formula & space group & case & method & remark & result \\
\hline
elementary step HCOOH* → CHOH* + O* on Rh(111) precovered with 1.9 cyclopentadienyl groups per nm² & - & periodic surface cell of 1.57 square nanometres & r2SCAN+rVV10//rev-vdW-DF2 & not checked against measurements; an adsorbed state may be short-lived; the slab's lower magnetic state isn't used & reaction energy (each species adsorbed separately) 0.05 eV \\
Ge(100)-p(2×2) (clean, buckled dimers) & - & surface Ge atom (bonded to 3 Ge, and to Cl of the adsorbate; 0.5 Å below the adsorbate-free surface's top heavy atom) beside the adsorbed product of the step SiCl3* → SiCl2* + Cl* (earlier: Si2Cl6 dissociates at its bond to SiCl3; SiCl3 = trichlorosilyl), surface coverage 0.78 nm⁻² & r2SCAN+rVV10 & the product may have lower forms & shortest bond length Ge-Ge 2.44 Å; longest bond length Ge-Ge 2.51 Å; bond length Ge-Cl (to the adsorbate) 2.19 Å \\
reaction Co(tmeda)Cl2* → Co(CH3N(CH2)CH2CH2N(CH3)CH3)Cl2* + H* on Co/Si-terminated CoSi(100) precovered with 6.4 Cl per nm² & - & 1.56 nm² cell, tmeda: tetramethylethylenediamine & optB88-vdW//rev-vdW-DF2 & the same calculation in rev-vdW-DF2 missed its lab check on clean surfaces' barriers; the barrier may be too low, as DFT didn't follow the whole path; any barrier to entering the layer is left out & energy of the transition state relative to the gas-phase reactant -0.03 eV \\
gas-phase reaction of Ru(CO)$_3$ with HF giving the oxidative-addition product RuHF(CO)$_3$ & - & - & ωB97X-D3(BJ) & - & activation entropy at 298 K and 1 bar (from separated reactants, singlet path) -142.9 J/(mol K); zero-point contribution to the activation enthalpy (from separated reactants, singlet path) -1.8 kJ/mol \\
IrSi & Pnma & iodine at an interstitial site, lowest-energy site, I referenced to HI with H$_2$ as by-product & PBEsol on rescaled r2SCAN geometries & not checked against measurements; the lowest interstitial has a host atom off its site, which may take a high barrier to reach; the small cell strains the interstitial, raising its energy & solution energy (without zero-point energy) 5.76 eV; solution energy (with zero-point energy from r2SCAN) 5.79 eV \\
gaseous SeCl & - & name: selenium monochloride & G0W0@ωB97X-D3(BJ)//ωB97X-D3(BJ) & not checked against measurements & binding energy of occupied level 1 (counted from the highest, with levels of like energy grouped) 9.3 eV; binding energy of occupied level 2 (counted from the highest, with levels of like energy grouped) 9.6 eV; binding energy of occupied level 3 (counted from the highest, with levels of like energy grouped) 10.5 eV; binding energy of occupied level 4 (counted from the highest, with levels of like energy grouped) 12.7 eV; binding energy of occupied level 5 (counted from the highest, with levels of like energy grouped) 13.1 eV; binding energy of occupied level 6 (counted from the highest, with levels of like energy grouped) 13.6 eV \\
fourth transition state in the aqueous cleavage of the Si-O bond of SiF3-OAl(OH)2(H2O) (a cluster model of a silicate of Al) by H3PO4 & - & 3 further explicit waters, etchant at 1 mol/L, associative path; at this point: H transfer & ωB97M-V/SMD//B3LYP-D4 & - & Si-O Wiberg bond order (bond to the leaving group) 0.40; intrinsic atomic orbital charge on the central Si 1.96 e; intrinsic atomic orbital charge on the leaving O -0.86 e \\
In-Ga-Zn oxide (amorphous, 2:1:3 metal atomic ratio) & - & Ga atom (bonded to 4 O; 3.38 Å from the defect) at an O vacancy (charge 0; the missing O was bonded to 1 In, 1 Ga and 1 Zn; nearest metals Ga at 1.7 Å, Zn at 1.7 Å, In at 2.2 Å, In at 3.0 Å and Zn at 3.3 Å) & r2SCAN & not checked against measurements; a learned potential made the glass; with the core hole its sign may differ & initial-state Ga 1s binding-energy shift (relative to its element's mean in the defect-free film) -0.14 eV; initial-state Ga 1s binding-energy shift (relative to the same atom without the defect) 0.07 eV \\